Computed values

| Compound | Space group | System | Method | Formation energy [eV] |
|---|---|---|---|---|
| Ca₂HfIr₃ | P6₃/mmc, No. 194 | neutral Hf-on-Ir antisite (Hf_Ir), 36-atom cell, from the pure elements | r2SCAN | 1.86 |